Formula; Symmetry; Method; Result
ZrSn(BO3)2; R-3; r2SCAN; "field gradient Vzz (B) 2.70 ×10²¹ V/m²; field gradient's asymmetry (B) 0.00; quadrupole coupling size (B) 2.65 MHz; highest NQR line (B) 1.33 MHz; field gradient Vzz (O) -5.25 ×10²¹ V/m²; field gradient's asymmetry (O) 0.90"
PaPdTlS3; Cmcm, No. 63; r²SCAN+rVV10; "field gradient Vzz (Tl) -9.31 ×10²¹ V/m²; field gradient's asymmetry (Tl) 0.50"
MgCuGa2; Cmcm; r2SCAN; "field gradient Vzz (Mg) 1.15 ×10²¹ V/m²; field gradient's asymmetry (Mg) 0.95; quadrupole coupling size (Mg) 5.53 MHz; highest NQR line (Mg) 1.47 MHz; field gradient Vzz (Cu) -1.09 ×10²¹ V/m²; field gradient's asymmetry (Cu) 0.21"
Nb2PuK3O9; P-3m1, No. 164; r²SCAN+U; "field gradient Vzz (Nb) 0.71 ×10²¹ V/m²; field gradient's asymmetry (Nb) 0.02; quadrupole coupling size (Nb) 5.50 MHz; highest NQR line (Nb) 0.917 MHz"